Calculated properties

We ran r²SCAN on the (110) face of Mg-Zn-Ga compound Mg2Zn3Ga4 (space group Fmmm, no. 69) (4.4 Å film) and found that its mean distance to the nearest neighbour is 2.677 Å and its shortest distance between two atoms is 2.467 Å.
We ran PET-OMat-S (machine-learned potential) on the (110) surface of Zr2CrZn (space group P4/mmm) (11.5 Å film) and found that its surface energy is 1.56 J/m².
We ran r²SCAN on the (10-10) face of barium magnesium fluoride (Ba2MgF6) (space group P-3m1, no. 164) (5.0 Å film) and found that its surface energy is 0.76 J/m².
When the (100) face of Zr-Fe-Cu compound Zr3FeCu (space group C2/m, no. 12) (7.8 Å film) is calculated with PBEsol, the work function is 3.01 eV.
When LaLuW2O8 (space group C2) is calculated with r²SCAN, the formation energy is -2.89 eV per atom.
We ran HSE06 on B substituting for Ge in BaSrGeS4 (space group P21/m) (12.5% B) and found that its computed widest gap near the Fermi level is 3.160 eV and its computed gap between filled and empty levels is 0.000 eV.
We ran r²SCAN+rVV10 on ordered ZnSe0.5Te0.5 (space group I-42d, no. 122) and found that its hole mass (harmonic mean over directions) is 0.300 m_e.
When the Mg_{In} defect (2-fold site) in In-Sn-Bi compound In2SnBi2 (space group C2/m, no. 12) (1 in 12) is calculated with PBEsol, the substitution energy is -0.15 eV.
We ran vdW-DF-cx on Al3Ga3N5P (space group P1, no. 1) (remark: doubtful: it includes the strain energy of another functional's geometry) and found that its formation energy is -0.84 eV per atom.
When H2HgNBr (space group Pmma, no. 51) is calculated with r²SCAN+D3(BJ), the formation energy is -0.40 eV per atom.
When the (11-20) face of gold bismuth antimonide (AuBi2Sb) (space group R-3m, no. 166) (10.7 Å film) is calculated with LDA, the work function is 4.48 eV.
We ran MS-PBEl on ordered CuAlS0.5Se1.5 (space group C2, no. 5) (remark: doubtful: it includes the strain energy of another functional's geometry) and found that its formation energy is -0.65 eV per atom.